Calculated properties

Crystal, Space group, Method, Remark, Energy relative to the composition-weighted average of Rh₂CuAl₃ and Pt₂CuAl₃ in their P4/mmm forms [meV/atom]
PtRh₃Cu₂Al₆, "I4mm, tetragonal", PBEsol, doubtful: the cell and its end members may not have kept one structure, 4.521